Calculated properties

Calculations on Ag at the Σ5 [001] symmetric tilt grain boundary with (210) boundary plane in fcc Ir (GB solute coverage = 1.21 atoms nm⁻²) with RPBE (remark: the same calculation in r2SCAN missed its lab check) yield a segregation energy from its most stable site in bulk Ir (negative if bound) (most stable site) of -1.02 eV.